Simulation summary

1. CH2CHCCH* → CHCHCCH* + H* on Ru(10-15): rev-vdW-DF2 length of the breaking C-H bond in the transition state 1.60 Å, abs(ν_imag) at the TS, rigid slab 846 cm-1, total net Bader charge of the adsorbed species in the TS geometry -0.90 e, zero-point energy correction to the forward activation energy -0.16 eV